A surface Si atom (bonded to 3 N, and to F of the adsorbate; 0.2 Å below the adsorbate-free surface's top heavy atom) beside reacted HF (split into F (on Si) and H (on N)) on bare β-Si3N4(0001) (coverage 0.67 per nm²) was studied in r2SCAN on r2SCAN+rVV10 geometries (remark: the surface is metastable, as it has a lower form; other products may be lower), where its Bader charge of Si (ground state) equals 3.13 e and its Bader charge of Si (with the core hole, counting its charge) equals 3.18 e.
Within r2SCAN on r2SCAN+rVV10 geometries, a surface Si atom (bonded to 3 Co, and to N of the adsorbate; 0.2 Å above the adsorbate-free surface's top heavy atom) beside intact adsorbed trisilylamine on adsorbate-free CoSi2(111) cut to expose an intact Si-Co-Si sandwich layer (coverage 0.91 per nm²) (remark: at best metastable, as a reacted form is lower) is found to have a Bader charge of Si (ground state) of 0.81 e and a Bader charge of Si (with the core hole, counting its charge) of -0.01 e.
A Si atom (bonded to 2 Cl, and to O of the surface) of intact adsorbed SiCl2 on hydroxylated α-Al2O3(0001) slab carrying 15.3 bridging OH groups per square nanometer of surface (coverage 0.73 per nm²) was studied in r2SCAN on r2SCAN+rVV10 geometries, where its Bader charge of Si (ground state) equals 1.59 e, its Bader charge of Si (with the core hole, counting its charge) equals 1.51 e and its adsorbate's gain of Bader electrons with the core hole (which overstates the charge transfer) equals 0.34.
Within DFT-r2SCAN, RuSi (space group Pm-3m) is found to have a Bader charge of Si (on the site beside 8 Ru and 6 Si) of 0.82 e and a Bader charge of Ru (on the site beside 8 Si and 6 Ru) of -0.82 e.